{"compound": "MnAl2Sb2Te", "space_group": "P3m1", "system": "gap: HSE06, wavelength: 248, thickness: 500", "method": "r²SCAN+rVV10 with independent particles and HSE06's gap, at long wavelengths", "zero-frequency IPA refractive index n(0)": 2.95, "long-wavelength birefringence in the independent-particle approximation": 0.015}
{"compound": "trigonal Mg3Ge3Se4S2", "space_group": "P-3m1", "method": "HSE06+D3", "net spin moment [μB/atom]": 0.00}
{"compound": "trigonal Al4Be16Rh3Os", "space_group": "P3m1", "method": "DFT-r2SCAN", "phonon-limited resistivity at 300 K along the most conductive direction (r2SCAN) [micro-ohm cm]": 17.24, "resistivity anisotropy ρ_max/ρ_min (r2SCAN)": 2.25, "r2SCAN electron-phonon resistivity at 77 K in the Ziman approximation [micro-ohm cm]": 1.10, "phonon-limited TCR at 300 K [% per K]": 0.538, "electron transport lifetime τ_tr at 300 K (Drude model, r2SCAN) [fs]": 36.3, "r2SCAN plasma frequency [eV]": 2.52}
{"compound": "luzonite-type In0.25Ga0.75As", "method": "r²SCAN+rVV10 with independent particles and G0W0's gap, where absorption reaches 1 per μm", "photon energy at which the absorption coefficient reaches 1 μm⁻¹ [eV]": 1.09}
{"compound": "Ca2Y3Te4F2", "space_group": "P-3m1", "method": "r²SCAN+rVV10", "width of the transparency window above the lowest plasmon [eV]": 0.44, "spectral bandwidth of optical hyperbolicity [eV]": 0.39, "C*_ab": 19, "L* value": 36, "redness (a*)": 14, "b* (yellowness/blueness)": -12}
{"compound": "trigonal MoAs2Te2", "space_group": "P3m1", "method": "r²SCAN+rVV10", "modulus of rigidity [GPa]": 21, "Young's modulus of elasticity [GPa]": 51}
{"compound": "orthorhombic cobalt digermanide (CoGe2)", "space_group": "Cmce", "method": "isotropic Eliashberg theory in r²SCAN", "isotropic Migdal–Eliashberg critical temperature [K]": 0.0}
{"compound": "tetragonal vanadium antimonate (VSbO4)", "space_group": "I4_1/a", "method": "DFT-r2SCAN", "net spin moment [μB/atom]": 0.00}
{"compound": "MoRu3Os4", "space_group": "P-6m2", "method": "DFT (LDA)", "58.4 nm reflectivity calculated with time-dependent DFT [%]": 38.7, "30.4 nm reflectivity calculated with time-dependent DFT [%]": 1.35, "TDDFT absorption depth at 58.4 nm [nm]": 3.8, "TDDFT absorption depth at 30.4 nm [nm]": 14.8}
{"compound": "L12 LuAl3", "space_group": "Pm-3m", "method": "DFT-r2SCAN", "second-largest principal plasma energy ħω_p as a fraction of the largest": 1, "solar absorption efficiency of a flat surface [%]": 40, "light transmittance τ_v of a layer of thickness 10 nm under daylight illumination [%]": 12, "plasmonic quality factor −ε_1/ε_2 at 350 nm": 0.63, "reflectance at 350 nm [%]": 64, "absolute reflectance anisotropy between polarizations at 350 nm [points]": 0}
{"compound": "KNi2In9", "space_group": "P6/mmm", "system": "spin-orbit: if heavy", "method": "phonons alone in r²SCAN, at 300 K", "intrinsic (phonon-limited) resistivity ρ_e-ph at T = 300 K (r²SCAN plus SOC correction, if any) [micro-ohm cm]": 24.06, "electronic mean free path ℓ at T = 300 K from r²SCAN, with any spin–orbit coupling correction included [nm]": 10.1}
{"compound": "monoclinic Rh3AcO6", "space_group": "C2/m", "system": "temperature: 300", "method": "Boltzmann equation in r²SCAN", "average lattice thermal conductivity at 300 K from the Boltzmann transport equation with r2SCAN [W/(m K)]": 21.59, "lowest directional κ_L at 300 K (r2SCAN) [W/(m K)]": 7.60, "r2SCAN anisotropy ratio (max/min) of the lattice thermal conductivity κ_L at 300 K": 4.4, "mode-averaged phonon linewidth normalized by frequency at 300 K with the r2SCAN meta-GGA [%]": 0.7, "proportion of κ_L due to wave-like phonon tunnelling at 300 K (Boltzmann equation, r2SCAN) [%]": 1.34}